Task: estimate the GGA-PBE result for rhombohedral Li4PCl (R-3m, rhombohedral) (remark: doubtful).
Answer: mean electronic relative permittivity 4.564

Task: estimate the MACE-MPA-0+D3(BJ) (machine-learned potential) result for Al5InN6 (P31m).
Answer: volume 11 Å³ per atom

Task: estimate the GGA-PBE result for the (110) surface of B2 NiAl (Pm-3m) (8.0 Å film) (remark: doubtful: the k-mesh, or the interpolation on it, may be too coarse).
Answer: density of states within about 0.2 eV of the Fermi level 0.520 states/eV per atom

Task: estimate the GGA-PBEsol result for a Pb atom occupying a Ba lattice site in cubic barium titanium manganese oxide (Ba2TiMnO6) (Fm-3m, cubic) (1 in 8) (remark: not the ground state; doubtful).
Answer: substitution energy 4.2 eV

Q: What does WC give for tetragonal Th-Zn compound Th2Zn (I4/mcm, tetragonal)?
A: The density of states within about 0.4 eV of the Fermi level is 1.159 states/eV per atom.

Task: estimate the GGA-PBEsol result for a N atom occupying a C lattice site in Zr2CS MAX phase (1 in 8).
Answer: density of states within about 0.4 eV of the Fermi level 0.240 states/eV per atom

Task: estimate the WC result for hexagonal niobium tin sulfide (NbSnS2) (P6_3/mmc, hexagonal).
Answer: density of states within about 0.4 eV of the Fermi level 0.337 states/eV per atom

Task: estimate the revTPSS result for Be2LaYO5 (Cc).
Answer: hole mass (harmonic mean over directions) 1.504 m_e